Compound & Case & Theory & Remark & Result \\
\hline
clean Rh(111) surface & reaction Hf(NMe2)4 → Hf(NMe2)3* + NMe2* (Hf(NMe2)4 = tetrakis(dimethylamido)hafnium) at a full inhibitor layer of (dimethylamino)trimethylsilane (bound by SiMe3(NMe2) → SiC5H14N* + ½ H2; 2.0 per nm²), 0.99 nm² cell, gas at 10 Pa & transition-state theory on r2SCAN+rVV10 & not checked against measurements; a surface atom is drawn up, over an unknown barrier; from a constrained structure, not a true saddle; r2SCAN+rVV10's magnetism here may be an artefact; the final products' energy is unknown; with estimated vibrations & log10 of the net rate per site in s⁻¹, ignoring competing reactions (150 °C) -40.4; log10 of the net rate per site in s⁻¹, ignoring competing reactions (250 °C) -34.0; log10 of the net rate per site in s⁻¹, ignoring competing reactions (350 °C) -29.6 \\
bare TaN(100), cubic phase, distorted & MoO2Cl2 adsorbed on a full inhibitor layer of acetic acid (bound by AcOH → C2H3O2* + ½ H2; 5.2 per nm²), less one molecule per cell,, 1.54 nm² cell & transition-state theory on r2SCAN+rVV10 & not checked against measurements; its electronic state is in doubt; the ideal slab's distortion is peculiar to this cell; with estimated vibrations & Arrhenius activation energy of molecular desorption (400 °C) 4.20 eV; log10 of the prefactor of molecular desorption in s⁻¹ (400 °C) 19.8; log10 of the rate constant of molecular desorption in s⁻¹ (250 °C) -20.7; log10 of the rate constant of molecular desorption in s⁻¹ (400 °C) -11.6; log10 of the rate constant of molecular desorption in s⁻¹ (550 °C) -5.9 \\
amorphous Al2O3 with 7.2 OH/nm² & reaction C8H17S* + H2 → OctSH + H* at a full inhibitor layer of 1-octanethiol (bound by OctSH + OH* → C8H17S* + H2O; 4.5 per nm²), 1.11 nm² cell & r2SCAN+rVV10 & one patch of a glass that a learned potential made; the slab has a lower form & H-S distance at the transition state (a bond that the reaction forms) 1.64 Å; H-Al distance at the transition state (a bond that the reaction forms) 1.74 Å; H-H distance at the transition state (a bond that the reaction breaks) 1.01 Å; S-Al distance at the transition state (a bond that the reaction breaks) 2.80 Å; lower bound on the transition state's imaginary frequency 580 cm-1; zero-point correction to the transition-state energy (relative to the separated reactants) 0.08 eV \\
bare TiN(100) slab & reaction [C4H10O3P]* + Mo(CO)6 → [C4H10O3P]Mo(CO)5* + CO at a full inhibitor layer of butylphosphonic acid (bound by BuPO3H2 → PC4H10O3* + ½ H2; 5.6 per nm²), less one molecule per cell,, 1.78 nm² cell & r2SCAN+rVV10 & not checked against measurements; from a constrained structure, not a true saddle & transition-state energy (relative to the separated reactants) 3.25 eV \\